Relaxed structures from a DFT study of SiH3N(CH3)2 adsorbed on Co/Si-terminated CoSi(100) precovered with 3.4 CH2CHCH2 per nm²

They can include metastable forms and reference structures, such as a clean host or a free molecule. Learned potentials proposed many of the starting structures, and made any amorphous part.

A slab (C14Co48H29NSi49), relaxed in rev-vdW-DF2 with the first 48 atoms held:
141
Lattice="12.4992 0 0 -3.1248 9.3744 0 0 0 27.5" pbc="T T F"
Co 0 2.219 6
Co 6.25 2.219 6
Co 3.125 5.344 6
Co 9.374 5.344 6
Co 0 8.469 6
Co 6.25 8.469 6
Si 0.983 0 6.055
Si 7.232 0 6.055
Si 4.107 3.125 6.055
Si 10.357 3.125 6.055
Si 0.983 6.25 6.055
Si 7.232 6.25 6.055
Si 4.687 0.58 6.874
Si 10.937 0.58 6.874
Co 2.468 1.562 6.929
Co 8.718 1.562 6.929
Si 1.562 3.704 6.874
Si 7.812 3.704 6.874
Co -0.657 4.687 6.929
Co 5.593 4.687 6.929
Si -1.562 6.829 6.874
Si 4.687 6.829 6.874
Co 2.468 7.812 6.929
Co 8.718 7.812 6.929
Co 4.687 2.468 8.21
Co 10.937 2.468 8.21
Co 1.562 5.593 8.21
Co 7.812 5.593 8.21
Co -1.562 8.718 8.21
Co 4.687 8.718 8.21
Si 0.58 1.562 8.264
Si 6.829 1.562 8.264
Si 3.704 4.687 8.264
Si 9.954 4.687 8.264
Si 0.58 7.812 8.264
Si 6.829 7.812 8.264
Co 5.344 0 9.138
Co 11.594 0 9.138
Si 3.125 0.983 9.084
Si 9.374 0.983 9.084
Co 2.219 3.125 9.138
Co 8.469 3.125 9.138
Si 0 4.107 9.084
Si 6.25 4.107 9.084
Co -0.906 6.25 9.138
Co 5.344 6.25 9.138
Si 3.125 7.232 9.084
Si 9.374 7.232 9.084
Co 0.009 2.23 10.416
Co 6.275 2.224 10.421
Co 9.403 5.346 10.407
Co 3.14 5.365 10.424
Co 0.028 8.478 10.412
Co 6.259 8.48 10.42
Si 4.112 3.118 10.479
Si 10.352 3.121 10.505
Si 7.237 6.249 10.469
Si 0.986 6.271 10.494
Si -2.14 9.363 10.48
Si 4.105 9.369 10.512
Si 4.702 0.562 11.337
Si 10.941 0.566 11.279
Co 2.469 1.528 11.313
Si 1.569 3.708 11.279
Si 7.855 3.678 11.312
Co -0.656 4.681 11.347
Co 5.604 4.677 11.312
Si -1.539 6.791 11.339
Si 4.698 6.79 11.345
Co 8.733 7.762 11.311
Co 8.719 1.525 11.41
Co 2.459 7.81 11.377
Co 7.877 5.6 12.545
Co -1.526 8.681 12.55
Co 4.705 2.472 12.567
Co 10.954 2.458 12.599
Co 1.615 5.625 12.587
Co 4.701 8.637 12.598
Si 0.603 1.556 12.832
Si 3.732 4.697 12.81
Si 6.839 7.763 12.827
Si 6.853 1.51 12.862
Si 9.972 4.673 12.872
Si 0.588 7.801 12.88
Co 2.216 3.109 13.331
Co 8.515 9.314 13.296
Si 0.117 4.02 13.449
Si 6.359 4.007 13.398
Si 3.141 0.945 13.537
Co 8.469 3.065 13.532
Co 2.238 9.322 13.533
Si 9.511 0.809 13.582
Co -0.837 6.098 13.57
Co 5.426 6.073 13.572
Si 9.428 7.191 13.563
Si 3.165 7.198 13.685
C 4.438 0.042 15.516
C 5.677 0.677 15.457
C 3.154 0.817 15.46
C 9.177 0.889 15.478
H 5.677 1.768 15.487
C 8.45 2.195 15.519
C 9.128 3.41 15.482
H 10.219 3.373 15.531
C 5.555 5.27 15.514
C -1.765 6.141 15.525
C 4.883 6.516 15.495
C -0.479 6.681 15.527
C 3.386 6.658 15.536
C 9.496 6.992 15.479
H -0.402 7.757 15.616
H 4.966 4.369 15.722
H 2.886 5.689 15.696
H 8.577 0.043 15.833
H 2.275 0.286 15.849
H 10.618 5.108 15.829
H 5.461 7.401 15.779
H 6.556 0.177 15.864
H 7.422 2.198 15.868
H 8.648 4.309 15.869
H 6.583 5.24 15.888
H 0.366 6.096 15.898
H 8.604 6.493 15.882
H 1.284 8.385 15.859
H 10.13 0.915 16.033
H 3.23 1.799 15.952
H 9.63 7.965 15.982
H 3.045 7.378 16.296
H 11.465 1.861 17.905
H 1.371 2.384 17.898
H -0.923 7.896 18.216
H 2.738 0.211 18.389
H 9.209 7.36 18.395
N -2.479 9.304 18.435
H 8.009 8.67 18.516
Si 0.28 1.621 18.573
C -1.126 8.849 18.737
C 9.005 8.344 18.851
H -0.964 8.682 19.822
H 0.171 2.114 19.989
H 8.972 8.203 19.951
